{"formula": "Ca4Ag2BiSbS8", "sg": "C2/m", "xc": "DFT (PBEsol)", "remark": "doubtful: the cell and its end members may not have kept one structure", "enthalpy of mixing ΔH_mix from the P2/m end members Ca₂AgBiS₄ and Ca₂AgSbS₄ [meV atom⁻¹]": 0.646}